First-principles data

When the (110) Cu2InAl3 surface (Fmm2, #42) (8.8 Å thick layer) is calculated with PW91, the work function is 4.05 eV.